DFT-r2SCAN gives HfTa2NbC4 [R3m] an E_form of -0.85 eV/atom.
DFT-PBEsol gives Ru2Nb3N5 [R-3m] (remark: doubtful: it includes the strain energy of another functional's geometry) an E_form of -0.74 eV/atom.
optB88-vdW gives HfSi (hafnium monosilicide) [Fm-3m, no. 225] (remark: doubtful: it includes the strain energy of another functional's geometry) an E_form of -0.54 eV/atom. As measured, HfSi (Pnma) has a formation enthalpy of -34 kcal/mol, or -0.737 eV/atom (298 K, listed as formation energy).
DFT-r2SCAN predicts that HfWO4 [Pc] (remark: doubtful: it includes the strain energy of another functional's geometry) has an E_form of -2.78 eV/atom.
PBE+rVV10L gives the tin platinum sulfide SnPtS4 [P3m1, no. 156] an E_form of -0.44 eV/atom.
PET-OMat-S (machine-learned potential) predicts that the Mn-Fe compound MnFe3 [P4/mmm, no. 123] has an E_form of 0.05 eV/atom.
DFT-r2SCAN gives beta-quartz germanium oxide (remark: doubtful: it includes the strain energy of another functional's geometry) an E_form of -1.66 eV/atom. As measured, GeO2 (phase not stated) has a formation enthalpy of -131.7 kcal/mol (298 K).
PBE+D3(BJ) gives the magnesium zinc bromide MgZnBr4 [P2/m, no. 10] an E_form of -1.37 eV/atom.
DFT-PBE gives cubic calcium tin oxide an E_form of -2.01 eV/atom.
DFT (LDA) predicts that a nanosheet of lutetium niobium selenide LuNbSe6 has an E_form of -0.84 eV/atom.
optB88-vdW gives CaPb5SnGeO2 [Amm2, no. 38] an E_form of -0.67 eV/atom.
DFT-PBE predicts that the tantalum chromium nitride TaCrN2 [P3m1, no. 156] has an E_form of -0.60 eV/atom.